First-principles data

formula; symmetry; functional; bulk modulus [GPa]
FeBr4; I-42m; r²SCAN+D3(BJ); 12